Computed values

rev-vdW-DF2 predicts that MoF6 on the (110) surface of molybdenum (remark: this method missed its lab check on binding energies; an adsorbed state has a lower form, perhaps behind a barrier) has a harmonic Gibbs free energy of adsorption at 10 Pa and 200 °C of -1.45 eV, a harmonic Gibbs free energy of adsorption at 10 Pa and 300 °C of -1.23 eV and a harmonic Gibbs free energy of adsorption at 10 Pa and 400 °C of -1.00 eV.